| formula | system | functional | remark | reaction energy per H atom for vacancy filling by H2 gas (negative if favourable), vacancy charge 0 empty and +1 filled, E_F at the conduction band minimum [eV] | reaction energy per H atom for vacancy filling by H2 gas (negative if favourable), vacancy charge +2 empty and +1 filled, E_F at the conduction band minimum [eV] |
|---|---|---|---|---|---|
| one hydrogen atom at an oxygen vacancy site in amorphous InGaZnO4 with a low density of 5.53 g/cm³ | mean over sites | HISS | a learned potential made the glass; not checked against measurements | -0.02 | -1.07 |